LaAuZn2Si in #44, (100) face, 12.7-Å-thick slab | PBEsol | work function 3.88 eV
Cd4LaGd3Pd8 in Pm-3m | r²SCAN (remark: doubtful: it includes the strain energy of another functional's geometry) | energy of mixing from CdLaPd2 and CdGdPd2 in the R-3m structure 17.49 meV/atom
Pb3SnO6 in #148, (11-20) face, 11.9-Å-thick slab | r²SCAN | ionization energy 5.45 eV
BaY3Ru in #194, (10-10) face, 13.4-Å-thick slab | PBEsol | work function 2.75 eV